DFT results

compound & space group & case & functional & Young's modulus (at small strain) [GPa] \\
\hline
aluminum nitride (AlN) & F-43m, cubic & under [110] uniaxial tensile stress & r²SCAN & 343 \\
nickel germanide (NiGe) & Pnma, orthorhombic & MnP structure with b < a < c, under uniaxial tensile stress in the [001] direction & r²SCAN & 134 \\
tin monoxide (SnO) & P4/nmm, tetragonal & litharge structure, in tension along [001], other stresses relaxed & r2SCAN+rVV10 & 28.2 \\
hafnium disilicide (HfSi2) & Cmcm, orthorhombic & C49, cell axes c < a < b, [100] tensile loading with transverse stresses relaxed to zero & r²SCAN & 211 \\
cobalt disilicide (CoSi2) & Fm-3m, cubic & cubic fluorite phase, [211] tensile loading, zero lateral and shear stresses & r²SCAN & 218 \\
tungsten carbide (WC) & P-6m2, hexagonal & WC-type phase, stretched in the [10-11] direction under uniaxial stress conditions & r²SCAN & 682 \\